Simulation summary

CH3OH/Rh(111) precovered with hfac at a density of 1.3 nm⁻² (1.57 nm² cell, hfac: hexafluoroacetylacetonate) was studied in r2SCAN+rVV10//rev-vdW-DF2 (remark: the same calculation in rev-vdW-DF2 missed its lab check on clean surfaces; the slab's lower magnetic state isn't used), where its adsorption energy E_ads (negative = bound) equals -1.34 eV. BCl3 on α-Al2O3(0001) chlorinated to 5.1 terminal Cl per nm², with 5.1 bridging OH per nm² (adsorbed as the whole molecule, 0.73 per square nanometre) was studied in rev-vdW-DF2//r2SCAN+rVV10 (remark: not checked against measurements), where its adsorption energy (negative if bound) equals -0.20 eV. Within RPBE//rev-vdW-DF2, Al(C2H5)3 adsorbed on Al/Ni-terminated NiAl(110) precovered with 3.0 (EtCp) per nm² (1.64 nm² cell) (remark: the same calculation in rev-vdW-DF2 missed its lab check on clean surfaces; it may split as it lands) is found to have an adsorption energy E_ads (negative = bound) of 0.13 eV. CO on clean amorphous HfO2 (adsorbed as the whole molecule, 0.84 per square nanometre) was studied in r2SCAN+rVV10 (remark: not checked against measurements; one small patch, and a learned potential made the glass), where its adsorption energy (negative if bound) equals -0.82 eV.